DFT results

compound, symmetry, system, theory, remark, result, observed
CrS2, P-3m1, -, r2SCAN+rVV10, -, calculated band gap 0.00 eV, -
Nb5C4H, I4/m, (001) surface, r2SCAN, "on (001), N next to Nb, H to C and Nb", barrier to splitting gaseous NH3 in r2SCAN 0.40 eV; barrier to splitting adsorbed NH3 in r2SCAN 1.38 eV; transition-state energy for splitting NH3 in r2SCAN 0.4 eV, -
Ba2YC2O6F3, Pbcn, -, r2SCAN, -, net magnetic moment 0.00 μB/atom, -
NaSr4GdYAlB6O18, P1, -, HSE06, -, calculated band gap 6.74 eV, -
Zn7Fe24Ti, Cm, -, r2SCAN, the magnetic order is undecided, largest atomic moment 2.88 μB; magnetisation 1.84 T; size of the spin polarisation at Fermi level 46 %; lead of parallel spins over the best other order 3 meV per magnetic atom, -
Ti2TaCN2, I4/mmm, -, r2SCAN, -, density 8.68 g/cm³; energy above competing phases 41 meV/atom; cohesive energy 7.24 eV/atom; states at Fermi level 0.34 per eV per atom, -
Zn5Cd2I12, P21/m, -, r2SCAN+rVV10, -, bulk modulus 15 GPa, -
MgZn3, P63/mmc, -, HSE06, -, calculated band gap 0.00 eV, -
InO2H2F, Pmn21, -, HSE06+D3, -, volume 10.4 Å³/atom, -
ScIn, Pm-3m, -, r2SCAN, -, density 5.95 g/cm³; energy above competing phases 49 meV/atom; cohesive energy 3.71 eV/atom; states at Fermi level 0.55 per eV per atom, -
hexagonal Laves phase Mg2Ca, -, -, r2SCAN, -, formation energy -0.13 eV/atom, "formation enthalpy = -40.2 kJ/mol (Laves phase, 298 K, Sn solution calorimetry)"
ReBiO4, Cmcm, -, r2SCAN, -, formation energy -1.57 eV/atom, -
MoSe2, P-6m2, -, r2SCAN+rVV10, -, volume 22.6 Å³/atom, -
ordered Hf1.5Zr2.5N, Ibam, -, r2SCAN, -, net magnetic moment 0.00 μB/atom, -
Ta7PtB8, Pmmn, -, r2SCAN, -, bulk modulus 302 GPa, -
Au8MnCo7O16, C2/m, -, r2SCAN+U, the magnetic order is undecided, net magnetic moment 0.12 μB/atom, -
Pd2NiTc3, P63/mmc, -, r2SCAN, -, formation energy -0.01 eV/atom, -
HfOS, P4/nmm, -, HSEsol, -, net magnetic moment 0.00 μB/atom, -
V8Bi7TlO32, P2, -, DD-r2SCANH with spin-orbit coupling, -, calculated band gap 2.75 eV, -
(100)-oriented HfMgAc2Se6 surface, P21/c, -, r2SCAN+rVV10, -, surface energy 0.78 J/m2, -
K3Na3LiAl3Ge2O12, P1, (01-1) surface, r2SCAN, perhaps lowered by a distortion, surface energy 0.87 J/m2, -
Ba5Sr2O9, P-1, -, r2SCAN, -, volume 18.7 Å³/atom, -
NaLiB12C2, Imma, -, r2SCAN, -, bulk modulus 175 GPa, -
Nb2Sn2O7, Fd-3m, -, r2SCAN+rVV10, -, net magnetic moment 0.00 μB/atom, -